We ran DFT (PBE) on HfPtSi2 (space group Pmc2_1, no. 26) (-3.6% biaxial strain in the (010) plane, other dimensions held) and found that its near-Fermi-level density of states (DOS, window half-width ≈ 0.2 eV) is 0.450 states/eV per atom, its strain energy E_s is 42.27 meV atom⁻¹ and its ⟨σ_∥⟩ (tension positive) is -12.37 GPa.
We ran LAK on TaSiC2 (space group P3m1, no. 156) and found that its near-Fermi-level density of states (DOS, window half-width ≈ 0.4 eV) is 0.258 states/eV per atom.
We ran DFT (PBE) on Pb2AsTaO6 (space group Fm-3m, no. 225) (on the lattice of Pb2ScTaO6) and found that its electron effective mass m* is 0.30 m_e.
When fcc elemental tin is calculated with DFT (PBEsol), the elastic stiffness c44 is 19.30 GPa.
We ran GW (G0W0 from PBE) on CuPt-ordered GaAlAs2 (+2.4% uniaxial strain along [0001]) and found that its calculated E_gap is 1.6 eV.
When Cd3Sn5Se8 (space group Fmm2, no. 42) is calculated with LAK (remark: doubtful: it includes the strain energy of another functional's geometry), the formation enthalpy is -0.2 eV atom⁻¹.
When ZrTaN2 (space group P-6m2) (-1.5% uniaxial strain along [11-20]) is calculated with DFT (PBE), the near-Fermi-level density of states (DOS, window half-width ≈ 0.2 eV) is 0.356 states/eV per atom, the ⟨v_F⟩ is 4.472 10⁵ m/s, the strain energy E_s is 3.640 meV atom⁻¹ and the uniaxial normal stress (compression negative) is -7.055 GPa.
We ran DFT (PBEsol) on CuAgBr2 (space group R3m) (-3% uniaxial strain along [0001]) and found that its cell parameter a is 4.123 Å, its lattice parameter c is 20.42 Å, its density is 5.489 g cm⁻³, its mean nearest-neighbour distance is 2.481 Å, its smallest first-neighbour distance of copper is 2.428 Å and its maximum first-shell Cu–neighbour separation r_max is 2.460 Å.